DFT results

When an iodine atom occupying a sulfur lattice site (IS) (site 1 of 4) in monoclinic Mo3S4SeTe in Cm, no. 8 (sublattice concentration 1/20) is calculated with DFT-LDA (remark: doubtful: it includes the strain energy of another functional's geometry), the substitution energy is 2.13 eV.

When a nickel atom occupying an iridium lattice site (NiIr) in cubic Laves phase CaIr2 (sublattice concentration 1/16) is calculated with revTPSS (remark: doubtful: it includes the strain energy of another functional's geometry), the substitution energy is 0.12 eV.

We ran RPBE on a hafnium atom occupying a scandium lattice site (HfSc) in orthorhombic ScTaB4 in Pmmm, no. 47 (sublattice concentration 1/4) (remark: doubtful: it includes the strain energy of another functional's geometry) and found that its substitution energy is 0.15 eV.

We ran GGA-PBE on Sb substituting for Mn in Sc2MnSe4 in I41/amd (1 in 4) and found that its substitution energy is 1.76 eV.

When a cesium atom occupying a barium lattice site (CsBa) (site 1 of 2) in orthorhombic Ba2SrTi3O9 in Amm2, no. 38 (sublattice concentration 1/4) is calculated with vdW-DF2 (remark: doubtful: it includes the strain energy of another functional's geometry), the substitution energy is 5.05 eV.

When a substitutional silicon dopant (SiC) (site 1 of 2) in graphite (C) in P63/mmc, no. 194 (sublattice concentration 1/36) is calculated with rVV10, the substitution energy is 4.10 eV.

When an iron atom occupying a nickel lattice site (FeNi) in tetragonal Sr2NiMoO6 (sublattice concentration 1/4) is calculated with r²SCAN (remark: doubtful: it includes the strain energy of another functional's geometry), the substitution energy is 0.23 eV.

When a tin atom occupying a gallium lattice site (SnGa) (site 2 of 5) in monoclinic ordered GaP0.8As0.2 in Cm, no. 8 (sublattice concentration 1/15) is calculated with GGA-PBEsol, the substitution energy is 1.74 eV.

When a silver atom occupying an indium lattice site (AgIn) in tetragonal Pt5InP in P4/mmm, no. 123 (sublattice concentration 1/4) is calculated with PET-MAD-S 1.6 (machine-learned potential), the substitution energy is 1.75 eV.

We ran PET-OMAD-S (machine-learned potential) on Pb substituting for Ge in Ni4GeSi3 in R3 (1 in 4) (remark: doubtful: it relaxed to a cell whose proportions differ from the given one's by over 8%) and found that its substitution energy is 2.05 eV.

When a magnesium atom occupying a tin lattice site (MgSn) (site 5 of 6) in triclinic Sn6Ge3Si5 in P1, no. 1 (sublattice concentration 1/12) is calculated with MACE-MPA-0 (machine-learned potential), the substitution energy is 0.48 eV.

When a bismuth atom occupying a tin lattice site (BiSn) (next to 6 S) in trigonal SnSSe in P3m1, no. 156 (sublattice concentration 1/8) is calculated with r2SCAN+rVV10, the substitution energy is 1.28 eV.

When a phosphorus atom occupying a nitrogen lattice site (PN) in a sheet of Y2BNBr2 (sublattice concentration 1/4) is calculated with GGA-PBE, the substitution energy is 0.88 eV.

When a magnesium atom occupying a manganese lattice site (MgMn) in tetragonal RbMnSb in P4/nmm, no. 129 ((001) biaxial strain ε∥ = -1.5% (ordered-cell indexing), 1 of 8 sublattice sites) is calculated with PET-OMat-S (machine-learned potential), the substitution energy is -1.31 eV.

We ran SevenNet-0 (machine-learned potential) on S substituting for N in wurtzite InN in P63mc (1 in 18) and found that its substitution energy is -0.45 eV.

When a vanadium atom occupying a tungsten lattice site in hexagonal WS2 (+4.5% biaxial strain in the (0001) plane, 1/8 doping) is calculated with GGA-PBE (remark: doubtful: it includes the strain energy of another functional's geometry), the substitution energy is -0.25 eV.